DFT results

- cubic perovskite yttrium monoaluminate: RPA@r²SCAN ΔEf -3.57 eV per atom [measured: YAlO3 (perovskite, Pnma): formation enthalpy -1813.4 kJ/mol (298 K)]
- HfFe2Al (Fm-3m, No. 225): r2SCAN meta-GGA mean density of states in a window of roughly ±0.4 eV centred on EF 0.880 states/eV per atom, near-EF spin polarization -77.08 %, maximum local spin moment 0.611 μ_B
- Ba2La4FeCo (R3m), 2 + 2 superlattice: r2SCAN meta-GGA mean density of states in a window of roughly ±0.4 eV centred on EF 1.120 states/eV per atom
- Rb2MnBr4 (I4/mmm, No. 139): MGGAC (remark: not the ground state) maximum local spin moment 4.577 μ_B
- MoAs (molybdenum monoarsenide) (P-6m2, No. 187): r2SCAN meta-GGA ΔEf -0.28 eV per atom
- MnCrB4 (P6/mmm, No. 191), 2:2 superlattice: r2SCAN meta-GGA mean density of states in a window of roughly ±0.4 eV centred on EF 0.324 states/eV per atom, near-EF spin polarization 36.44 %, maximum local spin moment 2.837 μ_B
- FeNiZn4CdAg (Pmmm), 1 + 1 superlattice: PBEsol+SOC (remark: doubtful) magnetic moment 0.30 μB per atom
- inverse Heusler Mn2CoGe: r2SCAN meta-GGA (remark: doubtful: the average over energy may be far from the value at the Fermi level itself, and can even change the other way) near-EF spin polarization -35.98 %
- Ti2GaC MAX phase (P6_3/mmc, No. 194): DFT (PBEsol) ΔEf -0.83 eV per atom
- Ir3SiGe (P2/c), 2 + 2 superlattice: r2SCAN meta-GGA ΔEf -0.43 eV per atom
- CrCoSi (P6_3/mmc, No. 194): PET-OMat-S (machine-learned potential) elastic tensor component C44 46.98 GPa, highest Γ-point phonon frequency of the simulation cell 383.4 cm^-1, isotropic Poisson ratio (VRH) 0.336, longitudinal sound speed in the polycrystalline material 6.501 km s⁻¹, transverse elastic wave velocity in the polycrystal 3.235 km s⁻¹, θD from elastic constants 480.4 K
- MoNi3 (P4/mmm, No. 123): r2SCAN meta-GGA theoretical band-gap energy 0.00 eV
- La2NiPtGe4 (C2/m, No. 12), 2:2 superlattice: HSE06 hybrid DFT atomic volume 20.1 Å^3/atom
- ZnInPO (Pmc2_1, No. 26): DFT-LDA mean density of states in a window of roughly ±0.4 eV centred on EF 0.104 states/eV per atom
- NiAs-type ScTe (P63/mmc): DFT-LDA (remark: doubtful: it includes the strain energy of another functional's geometry) ΔEf -1.26 eV per atom
- Ge2BiAsSe2 (Cm), 1 + 1 superlattice: rev-vdW-DF2 atomic volume 26.7 Å^3/atom